Relaxed structures from a DFT study of Mo substituting for Al at the coincidence interface of Al3Sc(111) with Ru(0001)

They can include metastable forms and reference structures, such as a clean host or a free molecule. Learned potentials proposed many of the starting structures, and made any amorphous part.

A slab (Al53MoRu52Sc18), relaxed in r2SCAN with the first 25 atoms held:
124
Lattice="8.6688 5.0049 0 -8.6688 5.0049 0 0 0 33.41" pbc="T T F"
Ru -1.451 5.388 12.631
Ru 0.715 7.212 12.631
Ru -1.948 8.176 12.631
Ru -0.724 2.643 12.686
Ru -3.372 3.462 12.69
Ru 3.98 3.913 12.686
Ru -5.941 4.21 12.686
Ru 1.166 4.573 12.726
Ru 6.014 5.797 12.69
Ru -3.962 6.317 12.726
Ru 3.343 6.512 12.69
Ru 0.112 9.886 12.726
Ru 1.995 1.92 12.762
Al 3.46 2.649 14.802
Al -2.259 2.723 14.794
Al 0.631 2.825 14.802
Al 4.817 5.203 14.794
Al -6.775 5.292 14.802
Al 3.427 7.845 14.794
Al -0.731 5.261 14.937
Al -2.418 7.616 14.937
Al 0.465 7.899 14.937
Sc -3.725 5.145 14.993
Sc 7.647 5.262 14.993
Sc 2.063 5.365 14.993
Ru -1.111 1.146 6.503
Ru 3.547 2.308 6.502
Ru 0.882 3.063 6.501
Ru -1.789 3.835 6.504
Ru 5.547 4.231 6.504
Ru -4.45 4.615 6.504
Ru 2.883 4.991 6.504
Ru -7.11 5.382 6.501
Ru 0.206 5.763 6.5
Ru -2.447 6.547 6.5
Ru 4.885 6.921 6.505
Ru 2.226 7.691 6.505
Ru -0.44 8.453 6.5
Ru 1.996 1.917 8.514
Ru -0.673 2.674 8.518
Ru -3.346 3.463 8.523
Ru 3.986 3.849 8.519
Ru -5.994 4.233 8.517
Ru 1.317 4.597 8.515
Ru -1.354 5.377 8.508
Ru 6.005 5.769 8.523
Ru -4.012 6.169 8.516
Ru 3.328 6.527 8.523
Ru 0.674 7.295 8.507
Ru -2.001 8.094 8.507
Ru 0.014 9.999 8.515
Ru -1.085 1.122 10.613
Ru 3.532 2.323 10.617
Ru 0.874 3.05 10.616
Ru -1.798 3.832 10.609
Ru 5.548 4.246 10.609
Ru -4.445 4.656 10.614
Ru 2.841 4.984 10.613
Ru -7.094 5.389 10.616
Ru 0.193 5.745 10.581
Ru -2.46 6.573 10.581
Ru 4.883 6.925 10.595
Ru 2.233 7.689 10.608
Ru -0.419 8.455 10.58
Al 0.548 1.096 17.282
Al -3.781 3.57 17.308
Sc -0.883 3.572 17.302
Al 1.996 3.585 17.281
Sc 4.858 3.589 17.294
Al -5.239 6.094 17.281
Al -2.323 6.083 17.319
Al 0.545 6.117 17.317
Al 3.45 6.113 17.309
Al 6.303 6.1 17.307
Al -0.92 8.583 17.32
Sc 1.999 8.618 17.295
Sc 1.988 1.925 19.648
Al -0.901 1.925 19.671
Al -5.238 4.428 19.665
Al -2.333 4.421 19.68
Al 0.547 4.428 19.669
Al 3.437 4.424 19.669
Al 6.314 4.421 19.681
Al -3.791 6.929 19.663
Sc -0.903 6.929 19.673
Al 1.99 6.943 19.681
Sc 4.878 6.932 19.663
Al 0.545 9.434 19.668
Al -2.356 2.759 22.043
Al 0.54 2.763 22.026
Al 3.431 2.764 22.032
Al -6.685 5.261 22.032
Sc -3.799 5.268 22.026
Al -0.904 5.271 22.044
Sc 1.996 5.269 22.037
Al 4.879 5.256 22.04
Sc 7.765 5.253 22.039
Al -2.347 7.759 22.043
Al 0.549 7.765 22.038
Al 3.438 7.769 22.041
Al 0.518 1.058 24.436
Sc -0.898 3.591 24.383
Al 2.005 3.634 24.436
Sc 4.873 3.585 24.385
Al -5.222 6.088 24.405
Al 0.589 6.086 24.425
Al 3.438 6.102 24.432
Al 6.352 6.063 24.426
Al -0.905 8.598 24.434
Sc 1.994 8.608 24.385
Al -3.752 3.651 24.48
Al -2.373 6.034 24.48
Sc 2.014 1.909 26.709
Mo -2.279 4.39 26.705
Al -5.082 4.455 26.807
Al -3.738 6.789 26.81
Sc -0.891 6.892 26.759
Sc 4.916 6.943 26.758
Al -0.897 1.942 26.854
Al 0.532 4.416 26.859
Al 3.391 4.429 26.869
Al 6.362 4.416 26.864
Al 2.018 6.902 26.86
Al 0.522 9.468 26.87
